Simulation summary

Calculations on one impact of a neutral 25 eV Ar atom on NH2/NH-terminated β-Si3N4(0001) (6.0 and 6.0 nm⁻², respectively) (incident along the normal, aimed at a point 0.1 Å from the highest Si atom, on a line that passes 0.52 Å from H 0.9 Å above the top and 0.98 Å from N at the top, slab at 0 K, at the moment of the greatest force on the projectile) with PBEsol on r2SCAN geometries (remark: not checked against measurements; one trajectory, not a mean) yield a potential energy with respect to the substrate at rest and the projectile at infinite separation of 14.01 eV.

With RPBE on r2SCAN geometries, we obtain for one impact of a neutral 25 eV Xe atom on bare Cu(111) (incident along the normal, aimed at a point 0.1 Å from the highest Cu atom, on a line that passes 0.10 Å from Cu at the top and 1.36 Å from Cu 2.1 Å below the top, slab at 0 K, at the moment of the greatest force on the projectile) (remark: not checked against measurements; one trajectory, not a mean) a potential energy with respect to the substrate at rest and the projectile at infinite separation of 10.57 eV.